Simulation summary

Crystal, Functional, Conduction band offset E_c(TiO2) − E_c(Si) [eV], observed
TiO2 (112) [I41/amd]/Si (100) heterojunction, r2SCAN+rVV10 with HSE06 band edges, -0.901, "the interface of Si with TiO2 (amorphous): conduction band offset 0.1 eV (TiO2's edge is the higher, film)"